Calculated properties

Calculations on the hafnium–zirconium complex (Hf_Al–Zr_Al) in AlN (charge 0, spin 1, about Cs symmetry, nucleus: Al with 4 N at 1.87 to 1.92 Å, 4.67 Å from the atom with the most spin) with PBEsol on HSE06 geometries (remark: the ground state is unsure) yield a quadrupole coupling eQVzz/h of ²⁷Al of -4.37 MHz and a net spin on the atom (in its Voronoi cell) of 0.011 electrons.
Calculations on the gallium–oxygen complex (Ga_Al–O_i) in sapphire (Al2O3) (charge -1, spin 1/2, about C1 symmetry, nucleus: Al with 7 O at 1.86 to 2.15 Å, 1.98 Å from the atom with the most spin, mean of 2 alike) with r2SCAN on HSE06 geometries (remark: this charge is never the stable one) yield a quadrupole coupling eQVzz/h of ²⁷Al of 2.14 MHz and a net spin on the atom (in its Voronoi cell) of -0.007 electrons.